monoclinic Au4SnSiBi4 (Pm, monoclinic); PBEsol+D3 (remark: doubtful: it includes the strain energy of another functional's geometry); ΔE_mix vs. P21/m Au2SnBi2 and P21/m Au2SiBi2: 16.44 meV atom⁻¹